First-principles data

PBEsol gives Ag1 Ba4 Ga1 O6 (Cmcm) (at 20 GPa) a directionally averaged hole effective mass (harmonic mean) of 1.145 m0.

r²SCAN predicts that As1 C2 Pb1 V4 (P-6m2) has a ΔH_f of -0.5 eV atom⁻¹.

PBEsol gives Au1 Sc1 Sn1 (P-62m) a density of states within about 0.2 eV of the Fermi energy of 0.610 states/eV per atom, a Voigt–Reuss–Hill shear modulus of 36.87 GPa, an E_Hill of 98.85 GPa, a C11 of 159.1 GPa, a C12 of 74.90 GPa and a C13 of 84.95 GPa.

HSE06 predicts that Al6 Ga2 Ir1 (P-62m) has a density of states within about 0.2 eV of the Fermi energy of 0.227 states/eV per atom, a Voigt–Reuss–Hill shear modulus of 46.40 GPa, an E_Hill of 119.3 GPa, a C11 of 189.6 GPa, a C12 of 53.21 GPa and a C13 of 67.35 GPa.